DFT results

CCSD(T)//ωB97X-D3(BJ) gives the gas-phase dissociation MoO2ClI → MoO2I + Cl (remark: not checked against measurements; some of this molecule's thresholds have a large triples correction) a bond dissociation energy at 0 K of 4.20 eV.